{"formula": "β-silicon nitride", "case": "interstitial O atom, charge -1, spin 1/2, about Cs symmetry, nucleus: N with 3 Si at 1.73 to 1.74 Å, 2.94 Å from the atom with the most spin, mean of 2 alike", "xc": "HSE", "remark": "this charge is never the stable one", "isotropic ¹⁴N hyperfine coupling a [MHz]": -1.09, "axial ¹⁴N hyperfine coupling b (A∥ = a + 2b) [MHz]": 0.19, "quadrupole coupling eQVzz/h of ¹⁴N [MHz]": -2.53, "field-gradient asymmetry η": 0.05, "net spin on the atom (in its Voronoi cell) [electrons]": 0.000}